KHCl2 in I4/mcm, No. 140 by DFT (LDA) -> hole effective mass (harmonic mean over directions) 1.145 mₑ
LaPtCu4 in P-6m2 by PET-OMAD-S (machine-learned potential) -> Voigt–Reuss–Hill shear modulus 35.27 GPa, Young's modulus E in the Hill approximation 96.17 GPa, single-crystal elastic constant C11 161.4 GPa, single-crystal elastic constant C12 99.07 GPa, single-crystal elastic constant C13 85.29 GPa, single-crystal elastic constant C33 194.9 GPa
InZnAs2 in P2/m, No. 10, on the lattice of InAuAs2 by hybrid DFT (HSE06) -> mean density of states in a window of roughly ±0.2 eV centred on EF 0.380 states/eV per atom, average Fermi velocity 7.517 10⁵ m/s
CsLiSnBr4Cl2 in C2, No. 5, -3% biaxial strain in the (001) plane by PET-MAD-S 1.6 (machine-learned potential) -> energy difference ΔE with respect to the unstrained lattice 5.493 meV per atom, half-trace of the in-plane stress tensor (compression negative) -0.873 GPa
Li2ZrO3 in Cmmm by DFT-PBEsol -> wavenumber of the lowest-lying optical phonon at the Brillouin zone centre (negative if imaginary) 222.5 1/cm
TaSiP in P4/nmm by PET-MAD-S 1.6 (machine-learned potential) -> Voigt–Reuss–Hill shear modulus 104.1 GPa, Young's modulus E in the Hill approximation 260.1 GPa, single-crystal elastic constant C11 310.5 GPa, single-crystal elastic constant C12 119.8 GPa, single-crystal elastic constant C13 77.11 GPa, single-crystal elastic constant C33 388.4 GPa
K6Hg3O in C2/m, No. 12, at 3 GPa by DFT (r2SCAN) -> maximum distance from Hg to its first-shell neighbors 2.798 Å, (V − V0)/V0 -21.09 %
CaBi2TiO6 in R3, No. 146 by MACE-MPA-0 (machine-learned potential) -> single-crystal elastic constant C44 28.58 GPa, Poisson's ratio (Voigt–Reuss–Hill average) 0.319, vL (polycrystal) 4.208 km s⁻¹, shear sound speed (polycrystalline) 2.170 km s⁻¹, θD from elastic constants 295.6 K